At the r²SCAN+rVV10 level, La4Cu2Ga2Si2BrF (R3m) shows a cell volume per atom of 22.9 Å³/atom.
At the BEEF-vdW level, Li3Ca3RhPd2 (P-62m, hexagonal) shows a cell volume per atom of 21.2 Å³/atom.
According to r²SCAN+rVV10, SnSbSe2S2 (P-3m1, trigonal) has a cell volume per atom of 25.5 Å³/atom.
According to DFT-r2SCAN, Li2CaHf2N4 (R-3m, rhombohedral) has a cell volume per atom of 11.3 Å³/atom.
According to DFT-PBEsol, BaMg27B48 (P-62m, hexagonal) has a cell volume per atom of 11.1 Å³/atom.
At the DFT-HSE06 level, Lu2Sn2O7 (Fd-3m) shows a cell volume per atom of 12.4 Å³/atom.
According to HSE06+D3, AgHg2BSe4 (I-4, tetragonal) has a cell volume per atom of 23.0 Å³/atom.
According to r²SCAN+U+rVV10, PdV2F12 (P-1, triclinic) has a cell volume per atom of 12.4 Å³/atom.
At the DFT-r2SCAN level, Na8Ta9N18 (C2/m) shows a cell volume per atom of 12.3 Å³/atom.
At the r²SCAN+rVV10 level, Au2SiS3 (C222) shows a cell volume per atom of 23.8 Å³/atom.
At the DFT-r2SCAN level, Si6B15N14 (P-3, trigonal) shows a cell volume per atom of 12.4 Å³/atom.
At the DFT-r2SCAN level, V2Fe3Co4Pd9 (P4/mmm, tetragonal) shows a cell volume per atom of 13.3 Å³/atom.
At the r²SCAN+rVV10 level, Ni23Ge6Se4 (Cm, monoclinic) shows a cell volume per atom of 12.3 Å³/atom.
At the DFT-r2SCAN level, KLiWO4 (Cc) shows a cell volume per atom of 16.8 Å³/atom.
According to DFT-r2SCAN, Ti4C3F (P63/mmc, hexagonal) has a cell volume per atom of 10.8 Å³/atom.
At the DFT-r2SCAN level, Si2BAs (I-42d, tetragonal) shows a cell volume per atom of 16.2 Å³/atom.